Calculated properties

tetragonal Nb1 O6 Pb2 Sc1 (P4/mmm)
functional: DFT (PBEsol)
V/N: 13.3 A^3/atom

hexagonal C1 Si5 (P$\bar{6}$m2), (0001) biaxial strain, ε = +0.5%
functional: SevenNet-0 (machine-learned potential)
V/N: 16.5 A^3/atom

rhombohedral Cu3 K1 O2 (R$\bar{3}$m), at a pressure of 2.5 GPa
functional: DFT (PBEsol)
V/N: 15.6 A^3/atom

hexagonal Li1 S1 (P6$_{3}$/mmc)
functional: BLYP
V/N: 17.5 A^3/atom